{"formula": "Mo3W2Al", "sg": "Pm, monoclinic", "case": "(100) plane strained biaxially by +1%", "xc": "DFT (PBEsol)", "near-Fermi-level density of states (DOS, window half-width ≈ 0.2 eV) [states/eV per atom]": 0.564, "energy difference ΔE with respect to the unstrained lattice [meV/atom]": 4.215, "average of the two in-plane principal stresses (tension taken as positive) [GPa]": 4.486}
{"formula": "Ga2S2Te", "sg": "I4/mmm, tetragonal", "xc": "PBE+D3(BJ)", "near-Fermi-level density of states (DOS, window half-width ≈ 0.2 eV) [states/eV per atom]": 0.668}
{"formula": "NiCoGe2", "sg": "Pmn2_1, orthorhombic", "case": "in the CoNiSi2 lattice", "xc": "DFT (r2SCAN)", "near-Fermi-level density of states (DOS, window half-width ≈ 0.2 eV) [states/eV per atom]": 0.330}
{"formula": "ordered Hf0.5Ti1.5N", "sg": "Amm2, orthorhombic", "case": "(010) plane strained biaxially by +1%", "xc": "r2SCAN+rVV10", "near-Fermi-level density of states (DOS, window half-width ≈ 0.2 eV) [states/eV per atom]": 0.453}
{"formula": "CoNiAl2", "sg": "P2/m", "case": "-1.5% biaxial strain in the (010) plane", "xc": "WC", "near-Fermi-level density of states (DOS, window half-width ≈ 0.2 eV) [states/eV per atom]": 0.708, "mean Fermi speed [10⁵ m/s]": 3.466, "spin polarization near the Fermi level [%]": -23.76, "largest on-site spin moment [Bohr magnetons]": 0.487}
{"formula": "NbTaZr2N4", "sg": "Pmm2, orthorhombic", "case": "(001) plane strained biaxially by +1%", "xc": "LDA (VWN)", "near-Fermi-level density of states (DOS, window half-width ≈ 0.2 eV) [states/eV per atom]": 0.331}
{"formula": "Ta3Si5", "sg": "Pmmm, orthorhombic", "case": "in the Ta3As5 lattice", "xc": "DFT (r2SCAN)", "near-Fermi-level density of states (DOS, window half-width ≈ 0.2 eV) [states/eV per atom]": 0.683}
{"formula": "CrB-type SrSi", "sg": "Cmcm", "case": "+1.2% biaxial strain in the (100) plane", "xc": "LDA (VWN)", "near-Fermi-level density of states (DOS, window half-width ≈ 0.2 eV) [states/eV per atom]": 0.394}